First-principles data

Calculations on vacancy-assisted diffusion of substitutional titanium on scandium sites in Sc<sub>2</sub>O<sub>3</sub> (scandia) in Ia-3, no. 206 (bixbyite, q = -2) with HSE yield an energy barrier for three-dimensional migration of 2.89 eV and a maximum E<sub>saddle</sub> among steps that move the dopant of 2.89 eV.